| Formula | Case | Theory | Remark | Fermi level, counted upwards from the conduction band minimum, at which the ion takes two electrons and parts into a neutral O vacancy and a distant ion (charge +1) [eV] |
|---|---|---|---|---|
| fluorine incorporated in place of oxygen in an amorphous InGaZnO4 network quenched at 3 kelvin per picosecond | O site, original bond lengths Ga–O 1.88 Å, Zn–O 2.02 and 2.10 Å, In–O 2.29 Å | HSE | a learned potential made the glass; not checked against measurements; one site in one model | 0.87 |
| F_O defect in a-In-Ga-Zn-O with a cation ratio of In:Ga:Zn = 5:1:3 | avg. over sites | HSE | a learned potential made the glass; not checked against measurements; the sites that gave a value needn't be typical; some of the neutral vacancies are shallow in r2SCAN, and may ionise in a larger cell | 0.92 |
| Cl_O defect in a-In-Ga-Zn-O with a cation ratio of In:Ga:Zn = 2:1:1 | O site originally coordinated by two Ga at 1.83 and 1.84 Å and one Zn at 2.03 Å | HSE06 (relaxed in HSE06) | a learned potential made the glass; not checked against measurements; one site in one model | 0.10 |
| F occupying the oxygen site in a-Ga2O3 | site: O, original bonds: O–Ga 1.82 Å, O–Ga 1.87 Å, O–Ga 2.16 Å | HISS | a learned potential made the glass; not checked against measurements; one site in one model | -0.40 |
| F_O defect in a-In-Ga-Zn-O with a cation ratio of In:Ga:Zn = 4:2:3 | 4-fold O site, pre-defect distances 1.89/1.92 Å to Ga and 2.29/2.30 Å to In | HSE06 (relaxed in HSE06) | a learned potential made the glass; not checked against measurements; one site in one model | 0.89 |
| F-for-O substitution in amorphous In-Zn oxide with 1 In to every 5 Zn | on a fourfold-coordinated O site with Zn (2.02, 2.04, 2.05 Å) and In (2.30 Å) neighbors in the pristine host | DD-PBE0 | a learned potential made the glass; not checked against measurements; one site in one model | 0.34 |
| F_O defect in a-In-Ga-Zn-O with a cation ratio of In:Ga:Zn = 10:1:1 | original O-site coordination: 1 Ga + 2 In at 1.87, 2.19 and 2.31 Å, respectively | HSE06 (relaxed in HSE06) | a learned potential made the glass; not checked against measurements; one site in one model | 1.16 |
| F-for-O substitution in amorphous In-Zn oxide with 1 In to every 1 Zn | oxygen position formerly bound to one zinc (1.93 Å) and three indium atoms (2.11, 2.13, 2.62 Å) | HISS | a learned potential made the glass; not checked against measurements; one site in one model | 0.40 |
| F_O defect in a-In-Ga-Zn-O with a cation ratio of In:Ga:Zn = 1:4:1 | on a fourfold-coordinated O site with Ga (1.82, 2.03, 2.18 Å) and In (2.34 Å) neighbors in the pristine host | r²SCAN | a learned potential made the glass; not checked against measurements; one site in one model | 0.36 |
| F_O defect in a-In-Ga-Zn-O with a cation ratio of In:Ga:Zn = 1:1:2 | avg. over sites | HISS | a learned potential made the glass; not checked against measurements | 0.03 |
| F on O's site in amorphous Ga-Zn oxide (Ga:Zn = 5:1) | at an O site originally bonded to Ga at 1.79 Å, Ga at 1.88 Å, Ga at 1.91 Å | DD-PBE0 | a learned potential made the glass; not checked against measurements; one site in one model; it settled at another place or with other bonds | -1.03 |
| F_O defect in a-In-Ga-Zn-O with a cation ratio of In:Ga:Zn = 3:1:1 | on a fourfold-coordinated O site with In neighbors at 2.10, 2.18, 2.23 and 2.40 Å in the defect-free host | r²SCAN | a learned potential made the glass; not checked against measurements; one site in one model; includes a lasting rearrangement of the glass | 1.21 |